{"formula": "Ba3C3IrN3", "sg": "P6_3/m", "case": "electrons in the conduction band", "xc": "HSE06+SOC", "highest power factor normalised by the relaxation time at room temperature [×10¹⁰ W/(m K² s)]": 3.8, "highest power factor normalised by the relaxation time at 600 K [×10¹⁰ W/(m K² s)]": 11, "highest power factor normalised by the relaxation time at 900 K [×10¹⁰ W/(m K² s)]": 19}
{"formula": "AgCaP", "sg": "P-62m", "case": "p-type conduction", "xc": "HSE06+SOC", "highest power factor normalised by the relaxation time at room temperature [×10¹⁰ W/(m K² s)]": 2.4, "highest power factor normalised by the relaxation time at 600 K [×10¹⁰ W/(m K² s)]": 6.1, "highest power factor normalised by the relaxation time at 900 K [×10¹⁰ W/(m K² s)]": 11}
{"formula": "Ag5Cl2PS4", "sg": "Amm2", "case": "electrons in the conduction band", "xc": "HSE06+SOC", "highest power factor normalised by the relaxation time at room temperature [×10¹⁰ W/(m K² s)]": 2.1, "highest power factor normalised by the relaxation time at 600 K [×10¹⁰ W/(m K² s)]": 5.8, "highest power factor normalised by the relaxation time at 900 K [×10¹⁰ W/(m K² s)]": 10}
{"formula": "BaIr4S8", "sg": "C2/m", "case": "electrons in the conduction band", "xc": "r2SCAN+SOC", "remark": "The undoped crystal's own electrons and holes change the coefficient by 10 μV/K or more up to 10¹⁹ per cm³ at 900 K, and the second set's often at heavier doping and lower temperature too. Those values hang on the gap, and on giving electrons and holes the same relaxation time. r2SCAN usually makes a gap too narrow. HSE06 gives these bands a gap of 1.61 eV", "highest power factor normalised by the relaxation time at room temperature [×10¹⁰ W/(m K² s)]": 7.6, "highest power factor normalised by the relaxation time at 600 K [×10¹⁰ W/(m K² s)]": 13, "highest power factor normalised by the relaxation time at 900 K [×10¹⁰ W/(m K² s)]": 13}
{"formula": "β-B4O7Zn", "case": "p-type conduction", "xc": "r2SCAN+SOC", "highest power factor normalised by the relaxation time at room temperature [×10¹⁰ W/(m K² s)]": 9.9, "highest power factor normalised by the relaxation time at 600 K [×10¹⁰ W/(m K² s)]": 23, "highest power factor normalised by the relaxation time at 900 K [×10¹⁰ W/(m K² s)]": 33}
{"formula": "Cu3RbS2", "sg": "C2/m", "case": "p-type conduction", "xc": "HSE06+SOC", "highest power factor normalised by the relaxation time at room temperature [×10¹⁰ W/(m K² s)]": 18, "highest power factor normalised by the relaxation time at 600 K [×10¹⁰ W/(m K² s)]": 29, "highest power factor normalised by the relaxation time at 900 K [×10¹⁰ W/(m K² s)]": 39}
{"formula": "half-Heusler CoSnV", "sg": "F-43m", "case": "p-type conduction", "xc": "r2SCAN+SOC", "remark": "The undoped crystal's own electrons and holes change the coefficient by 10 μV/K or more up to 10¹⁸ per cm³ at 600 K and up to 10¹⁹ at 900 K, and the second set's often at heavier doping and lower temperature too. Those values hang on the gap, and on giving electrons and holes the same relaxation time", "highest power factor normalised by the relaxation time at room temperature [×10¹⁰ W/(m K² s)]": 53, "highest power factor normalised by the relaxation time at 600 K [×10¹⁰ W/(m K² s)]": 110, "highest power factor normalised by the relaxation time at 900 K [×10¹⁰ W/(m K² s)]": 130}
{"formula": "N2W", "sg": "Fd-3m", "case": "p-type conduction", "xc": "r2SCAN+SOC", "remark": "The undoped crystal's own electrons and holes change the coefficient by 10 μV/K or more up to 10¹⁸ per cm³ at 900 K, and the second set's often at heavier doping and lower temperature too. Those values hang on the gap, and on giving electrons and holes the same relaxation time. r2SCAN usually makes a gap too narrow. HSE06 gives these bands a gap of 1.36 eV", "highest power factor normalised by the relaxation time at room temperature [×10¹⁰ W/(m K² s)]": 39, "highest power factor normalised by the relaxation time at 600 K [×10¹⁰ W/(m K² s)]": 64, "highest power factor normalised by the relaxation time at 900 K [×10¹⁰ W/(m K² s)]": 80}